Computed values

crystal	space group	system	theory	remark	result
SrMgPt	No. 62	crystal structure from r2SCAN, cell edges b, a, c in order of increasing length	r2SCAN + Boltzmann transport with a constant mean free path	not checked against measurements	orbital magnetoresistance with the field perpendicular to the current (three-axis average, field × mean free path = 100 T nm) 2.3 %; orbital magnetoresistance with the field perpendicular to the current (three-axis average, field × mean free path = 1000 T nm) 51 %; ordinary (orbital) longitudinal magnetoresistance averaged over three axes at a field–mean-free-path product of 100 T nm 0.87 %; ordinary (orbital) longitudinal magnetoresistance averaged over three axes at a field–mean-free-path product of 1000 T nm 12 %
NbSi2	P6222	randomly placed Nb atoms on Si sites, 3.2 per 100 lattice sites, or 5% of the Si sites, atoms at rest, averaged over directions	PBEsol + Kubo-Greenwood	not checked against measurements	ρ0 127 μΩ·cm; ratio of residual resistivity ρ0 to defect content 40 μΩ cm per % of sites
pristine NiAl(110)	-	surface Al atom (bonded to 6 Ni and 4 Al, and to O of the adsorbate; 0.1 Å above the adsorbate-free surface's top heavy atom; one of 2 alike) beside intact adsorbed SO2, θ = 1.08 nm⁻²	RPBE ΔSCF on r2SCAN+rVV10 geometries	its lab check passed, but had no case like this	XPS chemical shift of Al 2p3/2 from the substrate component 0.37 eV
elementary step CHCCHCHC* + * → CCHCHC* + CH* on Ru(10-11)	-	-	harmonic transition-state theory on RPBE//rev-vdW-DF2	-	log10(kf/s⁻¹) at 200 °C 6.7; log10(kf/s⁻¹) at 300 °C 7.8; log10(kf/s⁻¹) at 400 °C 8.5; log10(k_rev/s⁻¹) at 300 °C, per site at unit coverages -0.9